crystal & symmetry & system & functional & V/N [Å3/atom] \\
\hline
Mn3Co5RuBi3 & Imm2 & - & PBEsol & 14.3 \\
BaInPtSn$_2$ & Imm2 & biaxially strained by +1.6% in the (001) plane & r2SCAN+D3(BJ)+SOC & 27.0 \\
Mg3CdO4 & Cmmm & at 15 GPa & r2SCAN & 9.6 \\
CdZn2STe2 & I-4m2 & +1.5% uniaxial strain along [001] & HSE06 & 27.7 \\